Calculated properties

When tetrakis(dimethylamido)hafnium adsorbed on a full inhibitor layer of aniline (bound by aniline + OH* → C6H6N* + H2O; 2.7 per nm²) on a-TiO2 with an OH site density of 4.1 sites/nm² (1.46 nm² cell) is calculated with HSE06-D3(BJ)//r2SCAN+rVV10 (remark: not checked against measurements; one patch of a glass that a learned potential made), the molecular adsorption energy (negative if bound) is -2.28 eV.